First-principles data

* SiO₂ on polar GaN surfaces, Si atom (bonded to 3 O at 1.56 Å; 2.1 Å from the defect's centre; 3.9 Å into the amorphous SiO2 from the interface at the Ga face (0001) of GaN) at an O vacancy (charge +2; 2.5 Å into the amorphous SiO2 from the interface at the Ga face (0001) of GaN) in a stack: PBEsol ΔSCF on HSE06 geometries (remark: atoms' shifts narrowly missed their lab check; one small model of the interface; a bond of the stack has broken; this charge may be bound only by the small cell; a final state kept from drawing electrons into an empty level; the frozen core made Si's shifts 12% too large in test molecules) Si 2p core-level shift relative to the same atom in the defect-free structure 2.39 eV, initial-state part of the defect-induced Si 2p BE shift (same atom, with vs. without the defect) 2.55 eV, ΔEB^final(Si 2p), screening term only, vs. the same atom without the defect -0.16 eV